formula & symmetry & method & result \\
\hline
orthorhombic Cs$_{2}$Li$_{2}$ZrTe$_{4}$ & C222 & r2SCAN+rVV10 & hole effective mass along b 0.63 m_0; hole effective mass along c 0.80 m_0; effective hole mass parallel to a 1.0 m_0 \\
monoclinic Mg$_{2}$Ti$_{3}$O$_{8}$ & C2/m & DFT (r2SCAN) & m$_{h}$* (⊥ bc plane) 0.86 m_0; hole effective mass along c 2.9 m_0; hole effective mass along b 3.1 m_0 \\
monoclinic CaCuGe$_{2}$O$_{6}$ & C2/c & DFT (r2SCAN) & hole mass 7° off the a-axis 2.5 m_0; hole effective mass along b 3.5 m_0; hole effective mass at 7° from the normal to the ab plane 19 m_0 \\
tetragonal ordered K$_{0.5}$Na$_{0.5}$MgP & P4mm & DFT (r2SCAN) & hole effective mass m$_{h}$* in the (001) plane 0.64 m_0 \\
monoclinic Na$_{3}$V$_{3}$O$_{8}$ & C2/m & r2SCAN+U & effective hole mass parallel to a 5.5 m_0; hole effective mass along b 13 m_0 \\
rhombohedral Na$_{2}$YInBr$_{6}$ & R3 & r2SCAN+rVV10 & hole effective mass m$_{h}$* in the (001) plane 3.2 m_0; hole effective mass along c 4.5 m_0 \\
trigonal PbPtNpO$_{6}$ & P$\bar{3}$1c & DFT (r2SCAN) & hole effective mass m$_{h}$* in the (001) plane 3.1 m_0; hole effective mass along c 1.2 m_0 \\
FrHoCdSe3 & Cmcm & r2SCAN+rVV10 & effective hole mass parallel to a 0.36 m_0; hole effective mass along c 1.3 m_0; hole effective mass along b 4.7 m_0 \\
Ca3Cu3(AsO4)4 & C2 & DFT (r2SCAN) & hole effective mass along b 1.9 m_0 \\
CaRuVO6 & P-31c & DFT (r2SCAN) & hole effective mass m$_{h}$* in the (001) plane 7.5 m_0; hole effective mass along c 14 m_0 \\
tetragonal NaAg$_{2}$AsS$_{4}$ & I$\bar{4}$2m & DFT (r2SCAN) & hole effective mass m$_{h}$* in the (001) plane 1.2 m_0; hole effective mass along c 0.68 m_0 \\
rhombohedral Ge$_{3}$As$_{2}$Te$_{6}$ & R$\bar{3}$m & r2SCAN+rVV10 & hole effective mass m$_{h}$* in the (001) plane 0.14 m_0; hole effective mass along c 0.88 m_0 \\
tetragonal Ag$_{5}$GaCl$_{8}$ & I$\bar{4}$ & r2SCAN+rVV10 & hole effective mass m$_{h}$* in the (001) plane 3.6 m_0; hole effective mass along c 1.2 m_0 \\
monoclinic La$_{2}$NICl$_{2}$ & C2/m & r2SCAN+rVV10 & hole effective mass along b 0.81 m_0 \\
orthorhombic MgHf$_{2}$O$_{5}$ & Cmcm & DFT (r2SCAN) & hole effective mass along c 0.49 m_0; hole effective mass along b 5.0 m_0; effective hole mass parallel to a 13 m_0 \\
monoclinic KH$_{3}$PO$_{3}$F & P2$_{1}$/c & DFT (r2SCAN) & effective mass of holes at 9° to the c-axis 14 m_0; hole effective mass along b 20 m_0; hole effective mass m$_{h}$* at 9° from the (100) normal 24 m_0 \\
FeVO4·H2O & P-1 & r2SCAN+U & effective mass of holes at 8° to the c-axis 2.8 m_0; hole effective mass at 3° from the b axis 9.1 m_0; hole effective mass m$_{h}$* at 2° from the (100) normal 47 m_0 \\
monoclinic C$_{7}$H$_{7}$CuINO$_{2}$ & P2$_{1}$/c & r2SCAN+rVV10 & effective hole mass parallel to a 1.5 m_0; out-of-plane hole effective mass (⊥ ab) 46 m_0 \\
monoclinic Li$_{2}$Ag$_{3}$PuO$_{6}$ & C2/m & DFT (r2SCAN) & m$_{h}$* (⊥ bc plane) 1.3 m_0; hole effective mass along b 2.3 m_0; hole effective mass along c 2.8 m_0 \\
Na2Ba6Ru2V2O17 & P63/mmc & DFT (r2SCAN) & hole effective mass m$_{h}$* in the (001) plane 8.5 m_0 \\
rhombohedral Ba$_{4}$CoRe$_{2}$O$_{12}$ & R$\bar{3}$m & r2SCAN+U & hole effective mass m$_{h}$* in the (001) plane 2.5 m_0 \\
C19H9F6O3P & R-3c & r2SCAN+rVV10 & hole effective mass m$_{h}$* in the (001) plane 2.6 m_0; hole effective mass along c 5.0 m_0 \\
monoclinic AlNSBr$_{3}$ & P2$_{1}$/c & r2SCAN+rVV10 & m*$_{h}$ (3° off [101]) 1.7 m_0; hole effective mass along b 4.0 m_0; m*$_{h}$ (14° off [10$\bar{1}$]) 4.0 m_0 \\
orthorhombic CsNa$_{2}$CuCl$_{4}$ & Cmcm & r2SCAN+rVV10 & effective hole mass parallel to a 2.4 m_0 \\
triclinic C$_{13}$H$_{15}$FO$_{2}$ & P$\bar{1}$ & r2SCAN+rVV10 & hole effective mass along b 9.7 m_0 \\
trigonal RbNaCdSe$_{2}$ & P3m1 & r2SCAN+rVV10 & hole effective mass m$_{h}$* in the (001) plane 1.7 m_0; hole effective mass along c 5.6 m_0 \\
monoclinic C$_{7}$H$_{12}$O$_{6}$ & P2$_{1}$ & r2SCAN+rVV10 & m*$_{h}$ (3° off [10$\bar{1}$]) 4.5 m_0; hole effective mass along b 8.0 m_0; m*$_{h}$ (26° off [101]) 12 m_0 \\
orthorhombic NaCuSe$_{2}$ & Pnnm & DFT (r2SCAN) & effective hole mass parallel to a 1.4 m_0; hole effective mass along b 1.8 m_0; hole effective mass along c 1.9 m_0 \\
monoclinic CaAg$_{2}$F$_{8}$ & C2/c & DFT (r2SCAN) & hole effective mass along b 15 m_0; effective hole mass parallel to a 41 m_0 \\
monoclinic KBCF$_{6}$ & P2$_{1}$/c & DFT (r2SCAN) & hole mass 8° off the a-axis 14 m_0; hole effective mass at 8° from the normal to the ab plane 35 m_0 \\
monoclinic CuMnP$_{2}$O$_{7}$ & C2 & r2SCAN+U & hole effective mass along b 4.9 m_0; m*$_{h}$ (13° off [101]) 12 m_0; m*$_{h}$ (10° off [10$\bar{1}$]) 33 m_0 \\
AgC12N2H8Cl & C2 & r2SCAN+rVV10 & hole effective mass along c 0.81 m_0; hole effective mass along b 6.0 m_0; m$_{h}$* (⊥ bc plane) 29 m_0 \\